Computed values

compound & symmetry & case & functional & remark & mean phonon-defect scattering rate from the mass change alone (2 THz) [ns⁻¹] & mean phonon-defect scattering rate from the mass change alone (3 THz) [ns⁻¹] & mean phonon-defect scattering rate from the mass change alone (4 THz) [ns⁻¹] & mean phonon-defect scattering rate from the mass change alone (6 THz) [ns⁻¹] & mean phonon-defect scattering rate from the mass change alone (8 THz) [ns⁻¹] & mean phonon-defect scattering rate from the mass change alone (12 THz) [ns⁻¹] \\
\hline
3C-SiC & F$\bar{4}$3m & substitutional Zn on the Si site ($\mathrm{Zn_{Si}}$), neutral, 2 unpaired electrons, 1e20 defects/cm³ & r2SCAN + T-matrix and Boltzmann transport & this method missed its lab check; leaves out scattering by the defect's spin or reorientation; rough, as its spin state depends on the k-points & 0.13 & 0.81 & 3.6 & 56 & 120 & 47 \\